Compound & Case & Theory & Remark & Total spin magnetization in charge state 0 [μB] & Shortest bond distance from the F atom, to a neighbouring Si, charge state 0 [angstrom] & Atomic charge of F in the intrinsic atomic orbital basis, charge state 0 [e] \\
\hline
a Si dangling bond (backed by two C and one N) with added F near the interface of nitrided SiO2 on 4H-SiC(11-20) & 0.7 Å into the 4H-SiC from interface 2 & HSE06 & one site in one model & 0.00 & 1.586 & -0.53 \\